Q: What does rev-vdW-DF2 give for the dissociation step *Ir(CH2CHCH2)(CO) → *Ir(CH2CHCH2) + *CO on the (110) facet of IrAl terminated by both Al and Ir (remark: this method puts whole depositions too far uphill)?
A: The Δ_rE for separately adsorbed species is 0.01 eV.

Q: What does r²SCAN+rVV10//rev-vdW-DF2 give for H2* → 2 H* on O-precovered Rh(111) (7.9 O/nm²) (1.01 nm² cell) (remark: not checked against measurements; the search may have missed a lower arrangement of the layer; the slab's lower magnetic state isn't used)?
A: The Δ_rE for separately adsorbed species is -0.55 eV.